Calculated properties

CCSD(T)//PBE0-D3(BJ) run on gas-phase reaction AsH3 + NH3 → AsH2(NH2) + H2 (remark: not checked against measurements; the barrier from the reactants' complex may be much higher) finished: activation enthalpy at 298 K (one step, from separated reactants) = 253.4 kJ/mol
PBE0-D3(BJ) run on gas-phase reaction GaH2(vinyl) → GaH3 + C2H2 (remark: not checked against measurements) finished: activation enthalpy at 298 K (one step) = 203.9 kJ/mol, activation entropy at 298 K and 1 bar (one step) = -7 J/(mol K)